Computed values

DFT-r2SCAN gives Ti5Ir4Zn (space group P4/mmm) an electrons per atom (filled shells, Ti 3d) of 2.9, a band centre from the Fermi level (filled shells, Ti 3d) of -2.83 eV, an electrons per atom (filled shells, Ir 5d) of 8.0, a band centre from the Fermi level (filled shells, Ir 5d) of -3.86 eV, an electrons per atom (filled shells, Zn 3d) of 9.9 and a band centre from the Fermi level (filled shells, Zn 3d) of -7.59 eV.
DFT-r2SCAN predicts that tetragonal La-Y-Ag compound LaY4Ag5 (space group P4/mmm) has an electrons per atom (filled shells, Ag 4d) of 9.7 and a band centre from the Fermi level (filled shells, Ag 4d) of -5.19 eV.
DFT-r2SCAN predicts that tetragonal neptunium disilicide (NpSi2) (space group I4_1/amd) has an electrons per atom (filled shells, Np 6d) of 2.6, a band centre from the Fermi level (filled shells, Np 6d) of -3.37 eV, an electrons per atom (filled shells, Np 5f) of 4.2, a band centre from the Fermi level (filled shells, Np 5f) of -1.02 eV, an electrons per atom (filled shells, Si 3p) of 2.7 and a band centre from the Fermi level (filled shells, Si 3p) of -4.15 eV.
DFT-r2SCAN gives cubic Ti-Cr-Ru-Al compound TiCrRuAl (space group F-43m) an electrons per atom (filled shells, Al 3p) of 2.5 and a band centre from the valence band top (filled shells, Al 3p) of -3.24 eV.
DFT-r2SCAN gives tetragonal YPtAsO (space group P4/nmm) an electrons per atom (filled shells, Y 4d) of 1.3, a band centre from the Fermi level (filled shells, Y 4d) of -4.78 eV, an electrons per atom (filled shells, Pt 5d) of 8.8, a band centre from the Fermi level (filled shells, Pt 5d) of -4.22 eV, an electrons per atom (filled shells, As 4s) of 1.7 and a band centre from the Fermi level (filled shells, As 4s) of -12.17 eV.
DFT-r2SCAN gives monoclinic Yb2YSbO6 (space group P2_1/c) an electrons per atom (filled shells, Sb 5s) of 0.8, a band centre from the Fermi level (filled shells, Sb 5s) of -11.02 eV, an electrons per atom (filled shells, Sb 5p) of 1.1, a band centre from the Fermi level (filled shells, Sb 5p) of -8.37 eV, an electrons per atom (filled shells, O 2p) of 5.0 and a band centre from the Fermi level (filled shells, O 2p) of -6.13 eV.
DFT-r2SCAN gives orthorhombic lanthanum aluminum oxide (La2Al4O9) (space group Pbam) an electrons per atom (filled shells, La 5d) of 1.1, a band centre from the valence band top (filled shells, La 5d) of -2.64 eV, an electrons per atom (filled shells, La 4f) of 0.2, a band centre from the valence band top (filled shells, La 4f) of -1.66 eV, an electrons per atom (filled shells, Al 3p) of 0.7 and a band centre from the valence band top (filled shells, Al 3p) of -3.32 eV.
DFT-r2SCAN gives cubic La-In compound LaIn7 (space group Fm-3m) an electrons per atom (filled shells, In 5p) of 1.7 and a band centre from the Fermi level (filled shells, In 5p) of -3.10 eV.
DFT-r2SCAN gives monoclinic copper gold silicide (Cu6AuSi2) (space group C2/m) an electrons per atom (filled shells, Cu 3d) of 9.7, a band centre from the Fermi level (filled shells, Cu 3d) of -3.39 eV, an electrons per atom (filled shells, Au 5d) of 9.7, a band centre from the Fermi level (filled shells, Au 5d) of -5.17 eV, an electrons per atom (filled shells, Si 3p) of 3.5 and a band centre from the Fermi level (filled shells, Si 3p) of -4.27 eV.
DFT-r2SCAN predicts that tetragonal strontium nickel palladium germanide (Sr2NiPd3Ge4) (space group P-4m2) has an electrons per atom (filled shells, Ni 3d) of 8.9, a band centre from the Fermi level (filled shells, Ni 3d) of -1.75 eV, an electrons per atom (filled shells, Pd 4d) of 9.3, a band centre from the Fermi level (filled shells, Pd 4d) of -3.61 eV, an electrons per atom (filled shells, Ge 4s) of 1.6 and a band centre from the Fermi level (filled shells, Ge 4s) of -8.67 eV.
DFT-r2SCAN gives orthorhombic Pd-Au-Sn compound Pd3AuSn2 (space group Pmc2_1) an electrons per atom (filled shells, Sn 5p) of 2.7 and a band centre from the Fermi level (filled shells, Sn 5p) of -4.08 eV.
DFT-r2SCAN predicts that Rb2KNpO5 (space group Immm) has an electrons per atom (filled shells, Rb 4p) of 5.9, a band centre from the valence band top (filled shells, Rb 4p) of -9.85 eV, an electrons per atom (filled shells, K 3p) of 6.0, a band centre from the valence band top (filled shells, K 3p) of -12.64 eV, an electrons per atom (filled shells, Np 6d) of 1.8 and a band centre from the valence band top (filled shells, Np 6d) of -3.19 eV.
r²SCAN+rVV10 gives orthorhombic lanthanum yttrium copper telluride (La2YCuTe5) (space group Cmc2_1) an electrons per atom (filled shells, La 5d) of 1.9, an electrons per atom (filled shells, La 4f) of 0.2, a band centre from the valence band top (filled shells, La 4f) of -1.90 eV, an electrons per atom (filled shells, Y 4d) of 2.0, an electrons per atom (filled shells, Cu 3d) of 9.8 and a band centre from the valence band top (filled shells, Cu 3d) of -2.31 eV.
DFT-r2SCAN predicts that monoclinic Mg-Zr-Au compound MgZrAu6 (space group C2/m) has an electrons per atom (filled shells, Zr 4d) of 3.2, a band centre from the Fermi level (filled shells, Zr 4d) of -3.08 eV, an electrons per atom (filled shells, Au 5d) of 9.7 and a band centre from the Fermi level (filled shells, Au 5d) of -4.88 eV.
r²SCAN+rVV10 predicts that monoclinic rubidium copper palladium bromide (Rb2Cu2PdBr6) (space group C2/m) has an electrons per atom (filled shells, Br 4p) of 5.5 and a band centre from the valence band top (filled shells, Br 4p) of -3.08 eV.
r²SCAN+U predicts that monoclinic thallium neptunium plutonium oxide (TlNpPuO6) (space group C2/m) has an electrons per atom (filled shells, Tl 6s) of 1.9, a band centre from the valence band top (filled shells, Tl 6s) of -3.60 eV, an electrons per atom (filled shells, Tl 6p) of 0.3, a band centre from the valence band top (filled shells, Tl 6p) of -2.63 eV, an electrons per atom (filled shells, Np 6d) of 1.6 and a band centre from the valence band top (filled shells, Np 6d) of -3.60 eV.
DFT-r2SCAN predicts that La5PtAg2 (space group Pbam) has an electrons per atom (filled shells, Ag 4d) of 9.7 and a band centre from the Fermi level (filled shells, Ag 4d) of -5.07 eV.
DFT-r2SCAN predicts that cubic vanadium silicide (VSi) (space group P2_13) has an electrons per atom (filled shells, V 3d) of 4.1, a band centre from the Fermi level (filled shells, V 3d) of -1.82 eV, an electrons per atom (filled shells, Si 3p) of 2.9 and a band centre from the Fermi level (filled shells, Si 3p) of -3.64 eV.
DFT-r2SCAN gives Y10Ge3Si3 (space group P-62m) an electrons per atom (filled shells, Y 4d) of 2.0, a band centre from the Fermi level (filled shells, Y 4d) of -1.87 eV, an electrons per atom (filled shells, Ge 4s) of 1.4, a band centre from the Fermi level (filled shells, Ge 4s) of -8.42 eV, an electrons per atom (filled shells, Ge 4p) of 3.2 and a band centre from the Fermi level (filled shells, Ge 4p) of -2.15 eV.
DFT-r2SCAN gives rhombohedral Ca-Ag-In compound Ca2Ag9In (space group R-3m) an electrons per atom (filled shells, Ag 4d) of 9.9, a band centre from the Fermi level (filled shells, Ag 4d) of -4.95 eV, an electrons per atom (filled shells, In 5s) of 1.7, a band centre from the Fermi level (filled shells, In 5s) of -4.73 eV, an electrons per atom (filled shells, In 5p) of 2.5 and a band centre from the Fermi level (filled shells, In 5p) of -2.16 eV.
DFT-r2SCAN gives hexagonal La2Pt2GeAs (space group P-6m2) an electrons per atom (filled shells, Ge 4s) of 1.4, a band centre from the Fermi level (filled shells, Ge 4s) of -8.66 eV, an electrons per atom (filled shells, Ge 4p) of 3.0, a band centre from the Fermi level (filled shells, Ge 4p) of -2.53 eV, an electrons per atom (filled shells, As 4s) of 1.5 and a band centre from the Fermi level (filled shells, As 4s) of -11.42 eV.
r²SCAN+rVV10 predicts that monoclinic C2H6N4S (space group C2/c) has an electrons per atom (filled shells, S 3p) of 4.5 and a band centre from the valence band top (filled shells, S 3p) of -1.21 eV.
DFT-r2SCAN predicts that La5CS4 (space group I4/m) has an electrons per atom (filled shells, La 5d) of 2.0, an electrons per atom (filled shells, La 4f) of 0.2, a band centre from the Fermi level (filled shells, La 4f) of -2.51 eV, an electrons per atom (filled shells, C 2p) of 3.2, a band centre from the Fermi level (filled shells, C 2p) of -1.62 eV and an electrons per atom (filled shells, S 3p) of 4.5.
DFT-r2SCAN gives monoclinic ordered Ba0.5Ca0.5P2O6 (space group P2_1/c) an electrons per atom (filled shells, Ba 5p) of 6.0, a band centre from the valence band top (filled shells, Ba 5p) of -9.58 eV, an electrons per atom (filled shells, P 3p) of 1.1, a band centre from the valence band top (filled shells, P 3p) of -5.39 eV, an electrons per atom (filled shells, O 2p) of 5.1 and a band centre from the valence band top (filled shells, O 2p) of -2.51 eV.
DFT-r2SCAN gives tetragonal Rh-Pd-Ga compound RhPdGa (space group I4mm) an electrons per atom (filled shells, Rh 4d) of 8.4, a band centre from the Fermi level (filled shells, Rh 4d) of -2.20 eV, an electrons per atom (filled shells, Pd 4d) of 9.3, a band centre from the Fermi level (filled shells, Pd 4d) of -3.11 eV, an electrons per atom (filled shells, Ga 4s) of 1.0 and a band centre from the Fermi level (filled shells, Ga 4s) of -7.55 eV.
DFT-r2SCAN predicts that tetragonal Cu-Ag-Ga compound CuAg4Ga4 (space group I4/mmm) has an electrons per atom (filled shells, Ga 4p) of 2.3 and a band centre from the Fermi level (filled shells, Ga 4p) of -4.09 eV.
r²SCAN+rVV10 gives Na2La2PaSe6 (space group C2/m) an electrons per atom (filled shells, Se 4p) of 4.6 and a band centre from the valence band top (filled shells, Se 4p) of -2.93 eV.
DFT-r2SCAN gives tetragonal Bi2ThO4Se (space group P4/mmm) an electrons per atom (filled shells, Th 5f) of 0.6, a band centre from the valence band top (filled shells, Th 5f) of -3.05 eV, an electrons per atom (filled shells, O 2p) of 4.8, a band centre from the valence band top (filled shells, O 2p) of -3.52 eV, an electrons per atom (filled shells, Se 4p) of 4.8 and a band centre from the valence band top (filled shells, Se 4p) of -1.18 eV.
r²SCAN+rVV10 predicts that C18H14Cl4N2O6 (space group P-1) has an electrons per atom (filled shells, C 2p) of 2.6, a band centre from the valence band top (filled shells, C 2p) of -5.27 eV, an electrons per atom (filled shells, H 1s) of 0.6, a band centre from the valence band top (filled shells, H 1s) of -6.46 eV, an electrons per atom (filled shells, O 2p) of 4.8 and a band centre from the valence band top (filled shells, O 2p) of -2.97 eV.
DFT-r2SCAN predicts that tetragonal protactinium tin nitride (PaSnN) (space group P4/nmm) has an electrons per atom (filled shells, Pa 6d) of 2.2, a band centre from the Fermi level (filled shells, Pa 6d) of -4.08 eV, an electrons per atom (filled shells, Pa 5f) of 1.6, a band centre from the Fermi level (filled shells, Pa 5f) of -2.11 eV, an electrons per atom (filled shells, Sn 5s) of 1.4 and a band centre from the Fermi level (filled shells, Sn 5s) of -7.04 eV.
DFT-r2SCAN gives orthorhombic thulium manganese germanide (TmMnGe) (space group Pnma) an electrons per atom (filled shells, Ge 4p) of 3.4 and a band centre from the Fermi level (filled shells, Ge 4p) of -2.90 eV.
DFT-r2SCAN predicts that hexagonal Sc-Cr-Al compound Sc2CrAl3 (space group P6_3/mmc) has an electrons per atom (filled shells, Sc 3d) of 1.8, a band centre from the Fermi level (filled shells, Sc 3d) of -1.49 eV, an electrons per atom (filled shells, Cr 3d) of 5.0, a band centre from the Fermi level (filled shells, Cr 3d) of -2.03 eV, an electrons per atom (filled shells, Al 3p) of 2.5 and a band centre from the Fermi level (filled shells, Al 3p) of -2.95 eV.